Simulation summary

Au₂MgMnN₂Pd₄ (space group I4/mmm, No. 139); PET-OMat-S (machine-learned potential) (remark: not the ground state); formation energy per atom -0.17 eV per atom